Calculated properties

r²SCAN run on Ca6NiSb2 (P-62m), (10-10) surface, 7.1 Å film finished: electronic DOS in a window of about ±0.2 eV centered on the Fermi energy = 0.550 states/eV per atom
SOGGA run on BaAg2Al2 (P4/nmm), (100) surface, 9.2 Å film finished: electronic DOS in a window of about ±0.2 eV centered on the Fermi energy = 0.669 states/eV per atom